{"formula": "intermetallic Ca2Pt3CuAl4", "sg": "P-4m2, #115", "case": "neutral point defect Ca_Pt (5-fold site), cell size N_atoms = 30", "xc": "GGA-PBEsol", "remark": "doubtful: it relaxed to a cell whose proportions differ from the given one's by over 8%", "electronic DOS in a window of about ±0.4 eV centered on the Fermi energy [states/eV per atom]": 0.505}
{"formula": "intermetallic Mg2Pt9Ag", "sg": "P4/mmm, #123", "case": "point defect In_Mg, 1/8 substitution", "xc": "r²SCAN", "electronic DOS in a window of about ±0.4 eV centered on the Fermi energy [states/eV per atom]": 0.736}
{"formula": "ordered BaSr0.5Ca0.5Bi", "sg": "P-4m2, #115", "xc": "HSE", "electronic DOS in a window of about ±0.4 eV centered on the Fermi energy [states/eV per atom]": 1.012, "mixing energy relative to BaCaBi and BaSrBi in the P4/nmm structure [meV atom⁻¹]": 6.525}
{"formula": "intermetallic IrRh5Pt4", "sg": "P4/mmm, #123", "case": "point defect Au_Rh (site 1 of 3), 20% Au doping", "xc": "TPSS", "electronic DOS in a window of about ±0.4 eV centered on the Fermi energy [states/eV per atom]": 1.411}